{"formula": "MgNb2O6", "sg": "C2/m", "xc": "AM05", "remark": "doubtful: it includes the strain energy of another functional's geometry", "ΔE (vs. Pbcn phase) [meV per atom]": 56.55}